Simulation summary

compound & system & method & remark & segregation energy from its most stable site in bulk Ir (negative if bound) [eV] \\
\hline
interstitial C at the Σ27 35.4° asymmetric GB (1 $\bar{4}$ 1)/($\bar{1}$1 $\bar{4}$ 5) in fcc Ir & site no. 105 of 148 in order of increasing energy from a machine-learning potential, 1.06 solutes per nm² & PBEsol & not checked against measurements & -0.51 \\